DFT results

We ran optB88-vdW//rev-vdW-DF2 on H$_2$(ads) on Ru(0001) precovered with cyclopentadienyl (Cp) groups at 2.5 per nm² (1.59 nm² cell) (remark: the same calculation in rev-vdW-DF2 missed its lab check on clean surfaces; an adsorbed state may be short-lived; it may split as it lands; the clean surface's cell may differ in width) and found that its shift in adsorption energy vs. the clean surface (positive if weaker) is 0.09 eV. We ran optB88-vdW//rev-vdW-DF2 on Mo(CO)₂ adsorbed on Mo(110) already carrying 11.4 O adatoms per square nanometre (1.75 nm² cell) (remark: the same calculation in rev-vdW-DF2 missed its lab check on clean surfaces; the layer has a lower arrangement that the search missed; the clean surface's cell may differ in width) and found that its shift in adsorption energy vs. the clean surface (positive if weaker) is 1.80 eV.